DFT results

CH2CH2OH adsorbate on Ru(0001)
functional: rev-vdW-DF2
remark: this method missed its lab check
formation energy w.r.t. CH4(g) + H2O(g) + H2(g): 1.19 eV

PhSH adsorbed on diamond(100)-(2×1), with one H on each dimer atom, coverage 0.99 per nm², intact
functional: r2SCAN+rVV10
surface deformation energy: 0.00 eV
E(adsorbate in adsorbed geometry) − E(relaxed free adsorbate): 0.00 eV
interaction term of the adsorption energy, with adsorbate and surface in their deformed geometries: -0.52 eV
dispersion component of the adsorption energy from the nonlocal correlation functional: -0.40 eV